First-principles data

HfNbCN (R3m, rhombohedral), (11-20) slab, 6.4 Å thick film / r2SCAN / density of states N(E) averaged over approximately EF ± 0.2 eV: 0.432 states/eV per atom
β-FeB (Pnma, orthorhombic), (001) slab, 4.0 Å thick film / LDA / density of states N(E) averaged over approximately EF ± 0.2 eV: 0.536 states/eV per atom / spin polarisation of the electronic states near the Fermi level: -38.32 % / largest local magnetic moment (spin contribution): 2.249 μ_B
TaWN2 (Imm2, orthorhombic) / PBEsol / density of states N(E) averaged over approximately EF ± 0.2 eV: 0.356 states/eV per atom
TiTaNb2C4 (P4mm, tetragonal) / LDA / density of states N(E) averaged over approximately EF ± 0.2 eV: 0.342 states/eV per atom
VCo2NiSi2 (P21/m, monoclinic), (010) slab, 7.1 Å thick film / PBE / density of states N(E) averaged over approximately EF ± 0.2 eV: 0.806 states/eV per atom
HfZr2N3 (P-3m1, trigonal), (10-10) slab, 8.4 Å thick film / PBE / density of states N(E) averaged over approximately EF ± 0.2 eV: 0.507 states/eV per atom
HfCoNiSi2 (I-4m2, tetragonal) / PBEsol / density of states N(E) averaged over approximately EF ± 0.2 eV: 0.705 states/eV per atom / spin polarisation of the electronic states near the Fermi level: 5.35 % / largest local magnetic moment (spin contribution): 0.253 μ_B
fcc Pd, (111) slab, 8.9 Å thick film / WC / density of states N(E) averaged over approximately EF ± 0.2 eV: 2.194 states/eV per atom